Formula & Symmetry & Case & Functional & Remark & Net magnetic moment [μB/atom] & measured \\
\hline
NiPb$_2$N$_2$ & Fmmm & - & PBEsol+SOC & - & 0.00 & - \\
F6 Na1 Rh1 & R$\bar{3}$ & - & DFT (LDA) & - & 0.25 & - \\
TiV2Sn & Ama2 & on the lattice of TiNb2Sn & DFT-PBEsol & - & 0.32 & - \\
FeNi4 & Immm & +1.5% biaxial strain in the (100) plane & AM05 & - & 1.04 & unstrained FeNi4 (fcc, Fm-3m): saturation moment per atom = 1 μB (0 K) \\
CoMgO$_2$ & P4/mmm & - & DFT-PBEsol & not the ground state & 0.56 & - \\
V$_3$ScO$_4$Br$_4$ & Fmm2 & - & HSE06+D3(BJ) & - & 0.50 & - \\
ThCr2Si2-type Ir$_2$GdSi$_2$ & - & +1% (001) biaxial strain & MGGAC & - & 0.00 & - \\
FeCo5 & P-62m & - & DFT-PBEsol & - & 1.70 & - \\
CaMnSe$_2$ & R-3m & - & DFT-PBEsol & not the ground state & 1.25 & - \\
Sn$_2$Rh$_4$VNb & Cmmm & - & DFT-PBEsol & not the ground state & 0.22 & - \\
MoRbF$_6$ & R-3 & - & DFT (LDA) & - & 0.12 & - \\
Fe3Al2Ge & P-3m1 & on the lattice of Fe3Al2Si & WC & - & 0.15 & - \\
FeMnLa$_2$O$_6$ & R-3 & - & optB88-vdW+SOC & - & 0.70 & - \\
ε-tricobalt nitride & - & uniaxially strained by +1.5% along [0001] & DFT-PBEsol & - & 0.62 & - \\
AuFeF$_6$ & R-3 & +1.6% (10-10) biaxial strain, out-of-plane dimension fixed & r²SCAN+rVV10 & - & 0.38 & - \\
CrMgH$_6$ & R-3 & - & DFT-PBEsol & - & 0.26 & - \\